DFT results

Crystal & Method & Remark & p-type barrier height [eV] \\
\hline
Sr3Ir on top of a-ZrO2 & r2SCAN with HSE06 band edges & a learned potential made the glass; doubtful & 4.39 \\
HfSc on top of a-Al2O3 & r2SCAN with HSE06 band edges & a learned potential made the glass; doubtful & 4.91 \\